PBEsol predicts that interstitial B in zinc-blende GaAs (F-43m) (in the lowest form on its migration path) (remark: a rival form or path lies close; the same calculation in r2SCAN missed its lab check) has a V_rel (q = +1, E_F = VBM) of 18.4 Å^3 and a ΔV_rel (q = +1, E_F = E_C) of 35.5 Å^3.
optB88-vdW//rev-vdW-DF2 predicts that the reaction MoO2Br2* + SiH3* → MoO2Br* + SiH3Br* on the Si-terminated tetragonal MoSi2(112) surface (remark: the same calculation in rev-vdW-DF2 missed its lab check) has a barrier height from the separately adsorbed reactants of 1.06 eV.
RPBE at r²SCAN's lattice predicts that Ge on Al's site next to Si on Al's site in wurtzite AlN (P63mc) (charge 0, Cs symmetry, local vibrational mode: the only one, mainly a stretch of N-Si) has a harmonic wavenumber of 957 1/cm.
r²SCAN+rVV10 predicts that a loss peak (mostly the Ge-H stretch of GeH bonded to three Ge) in the infrared difference spectrum (after less before, reacting groups only, field normal to the surface, 20 cm-1 line width) of the step GeH4(g) → GeH3* + H* (at two bonded surface atoms (bare Ge and bare Ge)) on H-terminated Ge(110) (apart from the reaction site) (lateral cell size 1.4 nm²) (remark: not checked against measurements; this method's intensities are noisy on Si and Ge, and weak ones by twofold or more; the product may have lower forms) has an IR intensity loss per cell (equivalent single line of the same peak height) of 11 km/mol.
B2GP-PLYP-D3(BJ)//ωB97X-D3(BJ) predicts that the gas-phase bond fission of SnH(CF3) yielding Sn(CF3) + H (remark: not checked against measurements) has a bond cleavage energy at 0 K of 2.50 eV.
rev-vdW-DF2 predicts that the reaction Ru(dmbd)(CO)3* → Ru(dmbd)(CO)2* + CO* on Ru(0001) precovered with 1.3 dmbd per nm² (1.59 nm² cell, dmbd: 2,3-dimethylbutadiene) (remark: this method missed its lab check on clean surfaces' barriers) has a transition-state energy relative to the gas-phase reactant of -3.56 eV and a transition-state energy relative to that on the clean surface, both referenced to the gas phase of 0.00 eV.
r²SCAN+rVV10 predicts that single Ru atom on freestanding pristine monolayer GaS (remark: this method missed its lab check) has a maximum binding energy over all sites, relative to the free atom (positive = bound) of 4.90 eV and a relative energy of the deepest site (zero: Ru atom in its bulk) of 1.77 eV.
ωB97X-D3(BJ) predicts that gaseous SiCl3(NCO) (name: trichloro(isocyanato)silane) has an energy of zero-point vibrations of 0.545 eV and a highest ν_harm of 2397 1/cm.
HSE06-D3(BJ)//r²SCAN+rVV10 with a ωB97M-V cluster correction gives the reaction H* + H* → H2(g) (recombinative desorption) at the two atoms of one dimer (Si-H and Si-H) on hydrogen-covered silicon (001)-2×1 surface with a single subsurface carbon atom immediately under the reacting site (2.36 nm² slab cell) (remark: not checked against measurements) a ΔE to the non-interacting products (reaction energy) of 2.36 eV, a reaction energy ΔE before by-product desorption, products adsorbed of 2.26 eV and a product desorption energy of 0.10 eV.
r²SCAN+rVV10 with PBEsol's Born charges and ε∞ predicts that perovskite SrTiO3 with 3 Ba for Sr in 4 formula units (lowest arrangement found, (001) film at -2% biaxial strain, space group P4mm, pseudocubic axes a ≤ b, single domain at 0 K and fixed strain) (remark: this method missed its lab check; for one orientation of the dopants; the cell is polar, so this may be a frozen ferroelectric's response; omits the quantum motion that keeps real SrTiO3 non-polar) has a large-signal out-of-plane permittivity over ±1 MV/cm of 24.9, a change in out-of-plane polarization from 0 to 1 MV/cm, for the stiffer sign of the field of 2.06 μC/cm2 and a stored energy density U (E = 1 MV/cm, out of plane, stiffer polarity) of 0.99 J/cm³.
r²SCAN ΔSCF on r²SCAN+rVV10 geometries predicts that an Al atom (bonded to 2 C and Cl, and to 2 Ni of the surface) of intact adsorbed AlMe2Cl on bare (010) surface of NiSi (space group Pnma, b < a and b < c) (coverage 0.89 × 10¹⁴ cm⁻²) (remark: not checked against measurements; the thin slab distorts; the surface is metastable, as it has a lower form; at best metastable, as a reacted form is lower) has an Al 2p3/2 binding energy shift relative to Al bonded to 2 C and Cl in gas-phase AlMe2Cl, with the work function of the adsorbate-free surface added of -2.54 eV, an initial-state part of the Al 2p3/2 shift (relative to Al bonded to 2 C and Cl in gaseous AlMe2Cl, after adding the adsorbate-free surface's work function) of 0.33 eV and a final-state (screening) part of the Al 2p3/2 shift (relative to Al bonded to 2 C and Cl in gaseous AlMe2Cl, after adding the adsorbate-free surface's work function) of -2.87 eV.
ωB97M-V//PBE0-D3(BJ) predicts that the gas-phase reaction Hf(iBu)(NMe2)3 → Hf(NMe2)3 + iBu (remark: not checked against measurements) has a bond dissociation enthalpy (BDE) at 298 K of 326.2 kJ mol⁻¹, a reaction Gibbs energy, Δ_rG, at T = 298 K and p = 1 bar of 268 kJ mol⁻¹, a reaction Gibbs energy, Δ_rG, at T = 500 K and p = 1 bar of 225 kJ mol⁻¹ and a reaction Gibbs energy, Δ_rG, at T = 700 K and p = 1 bar of 183 kJ mol⁻¹.